{"compound": "Ag3Cu3SnSb", "space_group": "Pmm2", "system": "ε_biax = +2% in the (001) plane", "method": "DFT-PBEsol", "density of states within about 0.2 eV of the Fermi level [states/eV per atom]": 0.234, "energy relative to the unstrained cell [meV/atom]": 4.797, "mean in-plane stress, positive in tension [GPa]": 2.285}
{"compound": "SnGe6Pb", "space_group": "Pm", "system": "ε_biax = +2% in the (100) plane", "method": "DFT-PBE", "density of states within about 0.2 eV of the Fermi level [states/eV per atom]": 0.123, "energy relative to the unstrained cell [meV/atom]": 6.752, "mean in-plane stress, positive in tension [GPa]": 1.988}